When an ordered monolayer of the sulfonic acid C4H10O3S (R-SO3H → RSO3* + H*, R = butyl, H* on a surface anion) on bare AlN(10-10) is calculated with BEEF-vdW on rev-vdW-DF2 geometries (remark: not checked against measurements; a small difference, which magnifies errors), the reaction energy per additional molecule as coverage goes from 2.59 to 3.24 nm⁻² (negative if favourable) is -5.1 eV and the reaction energy per additional molecule as coverage goes from 3.24 to 4.32 nm⁻² (negative if favourable) is -2.5 eV.
When the band of the antisymmetric C-H stretch of CH3 bonded to N (2 modes per cell) at the reacting site after the step O-HfCl3* + Me2NNH2 → O-HfCl2(NHNMe2)* + HCl (earlier: HfCl4 binds at O-H and loses Cl as HCl) on (101) surface of α-cristobalite SiO2 with 4.9 Q³ silanols/nm² (computational cell 1.6 nm² in area) is calculated with rev-vdW-DF2 (remark: not checked against measurements; the product may have lower forms), the IR intensity per cell with the field normal to the surface is 2.4 km/mol.
We ran HISS on the point defect Ag_Ge in argutite (germanium(IV) oxide) (total magnetic moment 1 μB for q = 0 and 2 μB for q = -1) (remark: such values missed their lab check) and found that its Franck–Condon relaxation energy in charge state 0 after a vertical transition from charge state -1 is 0.98 eV, its mean number of phonons emitted (Huang–Rhys factor) on relaxing in charge state 0 from the charge -1 geometry is 13, its effective mode energy in charge state 0, one-dimensional 0/-1 configuration coordinate is 67 meV, its Franck–Condon relaxation energy in charge state -1 after a vertical transition from charge state 0 is 1.08 eV, its mean number of phonons emitted (Huang–Rhys factor) on relaxing in charge state -1 from the charge 0 geometry is 15 and its effective mode energy in charge state -1, one-dimensional 0/-1 configuration coordinate is 68 meV.
When an adatom of fluorine on the (100)-oriented rhodium surface (weakest-bound F at 5.2 atoms/nm² (3/cell), most stable site, others still adsorbed) is calculated with rev-vdW-DF2, the frozen-host frequency of the lowest-lying of the three vibrational modes of the fluorine atom is 103 1/cm, the middle of the three vibrational frequencies of F (host atoms fixed) is 230 1/cm and the ν_max(F) (highest of 3 modes, fixed host) is 371 1/cm.
When an In atom (with a share of the trapped electrons; neighbours O at 2.07, 2.18, 2.41, 2.46 and 2.55 Å; nearest metal In at 2.94 Å; 3.82 Å from the defect) at interstitial H (charge -1; as a hydroxyl; nearest metals Zn at 2.5 Å, Zn at 2.5 Å, Zn at 2.5 Å, Zn at 2.8 Å and Ga at 3.2 Å) in a-In–Ga–Zn–O with cation ratio In:Ga:Zn = 1:1:4 is calculated with r2SCAN (remark: not checked against measurements; a learned potential made the glass; it may ionize in a larger cell; metals trap two of the electrons, and in HSE06 such forms are almost never as stable as charge +1; without the cell's charged background, about 0.2 eV higher per unit of positive charge; with the core hole its sign may differ), the In 1s binding energy shift in the initial-state approximation, relative to the In mean in the pristine film is -0.01 eV and the initial-state In 1s core-level binding energy shift relative to the same atom in the defect-free structure is -0.01 eV.
When a Ga atom (with a share of the trapped electrons; neighbours O at 1.86, 1.87 and 1.91 Å; nearest metal In at 2.64 Å; 2.58 Å from the defect) at an O vacancy holding one H (charge -1; as H on metal; the missing O was bonded to 1 In, 1 Ga and 1 Zn; nearest metals Zn at 1.7 Å, In at 2.0 Å, Ga at 2.6 Å, Ga at 3.4 Å and Ga at 3.6 Å) in a-InGaZnO4 cooled at a rate of 3 × 10¹² K/s is calculated with r2SCAN ΔSCF (remark: not checked against measurements; a learned potential made the glass; metals trap two of the electrons, and in HSE06 such forms are almost never as stable as charge +1; without the cell's charged background, about 0.2 eV higher per unit of positive charge), the XPS chemical shift ΔE_b of the Ga 2p level relative to its mean in the defect-free film is -0.37 eV.
When an O atom (bonded to 4 In at 2.14 to 2.41 Å) in amorphous In2O3 (defect-free, melt-quenched sample 6) is calculated with r2SCAN (remark: such values missed their lab check; a learned potential made the glass), the C_Q (e²qQ/h) of ¹⁷O is -3.90 MHz and the asymmetry parameter η of the electric field gradient tensor is 0.22.
We ran harmonic transition-state theory on RPBE//rev-vdW-DF2 on the reaction Rh(CH2CHCH)* → Rh* + CH2CHCH* on Al/Rh-terminated RhAl(110) precovered with 11.9 Al per nm² (slab area 1.01 × 10⁻¹⁴ cm² per cell) (remark: the saddle has no imaginary mode on a rigid slab; the surface itself rearranges) and found that its log10 k_f(200 °C) in s⁻¹ is 9.4, its log10 k_f(300 °C) in s⁻¹ is 10.1, its log10 k_f(400 °C) in s⁻¹ is 10.6 and its log10 of the site-normalized backward rate constant in s⁻¹ at unit coverages, 300 °C is 3.5.
When a C atom (in C2H6Al; bonded to 3 H and Al) of the adsorbed product of the step AlMe3 → AlMe2* + Me* on bare Cu(110) surface (θ = 0.93 nm⁻²) is calculated with RPBE ΔSCF on r2SCAN+rVV10 geometries (remark: not checked against measurements; the product may have lower forms), the ΔBE(C 1s) vs. C bonded to 3 H and Al in AlMe3(g) (adsorbate-free surface work function added) is -1.75 eV.
When the C-O interstitial pair in molybdenum (Im-3m) (separated by 2.90 Å, 1 host atom adjacent to both, 6 Mo around C, 5 Mo around O, 108-site supercell) is calculated with r2SCAN, the excess relaxation volume of the pair over the two separated defects combined is -0.5 Å^3, the maximum host-atom displacement is 0.41 Å, the q_Bader(C) is -1.48 e, the d_min(C-Mo) is 1.97 Å, the q_Bader(O) is -1.26 e and the d_min(O-Mo) is 1.96 Å.
When a single Cr adatom on monolayer 1T-PtS2 is calculated with r2SCAN+rVV10 (remark: this method missed its lab check on metal adatoms), the E_b of the adatom relative to the free atom (negative = bound) is -1.912 eV.
We ran r2SCAN on iridium interstitial in amorphous ZrSiO4 (charge state +3, E_F at midgap, averaged over the lowest-energy site of each cell) (remark: not checked against measurements; a learned potential made the glass) and found that its dissolution energy relative to bulk Ir is 4.11 eV and its solution energy (atomic Ir reference) is -3.00 eV.
When Bi on Ti's site in Ti2AlN (P63/mmc) is calculated with PBEsol on r2SCAN geometries (remark: not checked against measurements), the dissolution energy of Bi with elemental bulk Bi and Ti as reference states is 4.81 eV.
When the deposition of MoSi2(s) from MoF6(g) and 21/2 SiH2Cl2(g) releasing 3/2 SiF4(g), 7 SiHCl3(g) and 7 H2(g) is calculated with ωB97M-V with measured sublimation enthalpies and rev-vdW-DF2's formation energy of the solid (remark: this method missed its lab check), the change in enthalpy on reaction, ΔH, at 298 K is -10.68 eV.
When the point defect N_i in monoclinic zirconium(IV) oxide (P21/c) (total magnetic moment 0 μB for q = -1 and 1 μB for q = -2) is calculated with HISS (remark: a lower electronic state was found; one charge is never the lowest (negative U); one vibration describes it poorly; the carrier changes its orbital on the way; from an extrapolated curve; such barriers missed their lab check, and real ones can be far lower), the classical thermal barrier for electron capture from the 1D configuration-coordinate model, starting charge state -1 is 0.95 eV and the Marcus barrier height for electron trapping at the defect with charge -1 is 0.48 eV.
When a surface Hf atom (bonded to 6 O, and to N of the adsorbate; 1.9 Å below the adsorbate-free surface's top heavy atom) beside intact adsorbed Hf(NEtMe)4 on hydroxylated monoclinic HfO2(-111), with 2.3 terminal OH, 2.3 bridging OH and 2.3 H2O per nm² (coverage 0.76 per nm²) is calculated with r2SCAN+rVV10 (remark: at best metastable, as a reacted form is lower; a bond of the surface opens), the smallest bonded Hf–O distance is 2.05 Å, the largest bond length d(Hf–O) is 2.21 Å and the Hf(surface)-N(adsorbate) bond distance is 2.48 Å.
When Ge on Zn's site in zinc-blende ZnS (F-43m) (net spin 1 μB at charge +1 and 0 μB at charge 0) is calculated with DD-r2SCAN (remark: such values missed their lab check), the vertical optical emission energy, conduction band to defect, charge +1 before capture is 1.30 eV, the vertical defect-to-conduction-band transition energy, initial charge 0 is 2.61 eV, the E_em^vert (h⁺ capture, initial q = 0) is 1.33 eV and the E_abs for hole photoemission to the valence band from q = +1 (vertical) is 2.64 eV.
We ran r2SCAN+rVV10 on Mg and Mo co-doped wurtzite GaN (37.5% and 12.5% of cation sites, respectively) (cell and ions relaxed to zero stress, single Ga24Mg18Mo6N48 SQS cell) and found that its effective coordination number of Ga is 3.7, its d_mean(Ga), bond length is 1.937 Å, its effective coordination number of Mg is 3.8, its d_mean(Mg), bond length is 2.061 Å, its effective coordination number of Mo is 3.8 and its d_mean(Mo), bond length is 1.867 Å.
When one N2 molecule on suspended monolayer h-BN containing an 16-atom pore of four rings fused as in pyrene, edged by 10 atoms each terminated with one H (the relaxed defect's faces differ, one named the top side) is calculated with r2SCAN+rVV10 (remark: r2SCAN+rVV10 missed its lab check on the few such cases measured), the upper-side physisorption binding energy, negative if binding is favourable is -0.120 eV.
We ran r2SCAN on a Zn atom (bonded to 4 O; 2.24 Å from the defect) at interstitial H (charge -1; as a hydroxyl; nearest metals Zn at 2.2 Å, In at 2.3 Å, In at 2.6 Å, In at 2.8 Å and In at 3.4 Å) in non-crystalline In-Zn oxide of metal composition In:Zn = 5:1 (remark: not checked against measurements; a learned potential made the glass; it may ionize in a larger cell; metals trap two of the electrons, and in HSE06 such forms are almost never as stable as charge +1; without the cell's charged background, about 0.2 eV higher per unit of positive charge; with the core hole its sign may differ) and found that its Zn 1s binding energy shift in the initial-state approximation, relative to the Zn mean in the pristine film is -0.08 eV and its initial-state Zn 1s core-level binding energy shift relative to the same atom in the defect-free structure is -0.11 eV.
When an N atom (bonded to 2 C and Ta, and to Si of the surface; one of 2 alike) of intact adsorbed Ta(NtBu)(NEt2)3 on bare Si(100) p(2×2) surface with tilted dimers (θ = 0.42 nm⁻²) is calculated with r2SCAN+rVV10 (remark: at best metastable, as a reacted form is lower), the smallest bonded N–C distance is 1.49 Å, the largest bond length d(N–C) is 1.50 Å, the internuclear distance of the nitrogen-tantalum bond is 2.35 Å, the N–Si bond length to the surface is 1.88 Å and the perpendicular height above the outermost heavy atom of the adsorbate-free substrate is 1.5 Å.
We ran r2SCAN on a silicon dangling bond with one germanium and two silicon neighbors close to the interface of nitrided SiO2 on Si0.75Ge0.25(110) coherently strained to silicon (0.6 Å into the Si0.75Ge0.25 from interface 1, total charge 0, reaction: Si• + H2 → Si-H + H) (remark: one path at one site in one model; the same calculation in HSE06 missed its lab check) and found that its reaction energy ΔE_r with non-interacting reactants and non-interacting products is 1.23 eV.
We ran PW6B95-D3(BJ)//ωB97X-D3(BJ) on the pre-reaction complex of the gas-phase protolysis Zr(CH3O)2Cl2 + CH3OH → Zr(CH3O)3Cl + HCl (multiplicity: singlet) (remark: not checked against measurements) and found that its relative enthalpy at 298 K (vs. separated reactants) is -61.8 kJ mol⁻¹.
We ran LDA on r2SCAN+rVV10 geometries on FE PbZr0.5Ti0.5O3 (tetragonal, P4mm, (001) orientation) between the Co-terminated faces of two CoAl(001) electrodes shorted together (17 cation planes thick, ending in PbO, ordered alloy, CsCl-type CoAl strained to fit the film, abrupt single-domain model) (remark: the same calculation in HSE06 missed its lab check; sensitive to spin; a band edge may be pinned at the Fermi level) and found that its E_C − E_F at the interface that the polarisation points away from is 1.03 eV, its conduction-band offset from the electrode Fermi level (P toward the interface) is 0.26 eV, its hole Schottky barrier height with polarization pointing away from the interface is 1.31 eV and its Schottky barrier for holes Φ_Bp (P toward the contact) is 2.08 eV.